DFT results

We ran DFT (r2SCAN) on BaPd6Si4 (P-6m2, No. 187) and found that its optical reflectivity R at 450 nm is 43 %, its optical reflectivity R at 550 nm is 43 %, its optical reflectivity R at 633 nm is 48 % and its optical reflectivity R at 650 nm is 51 %.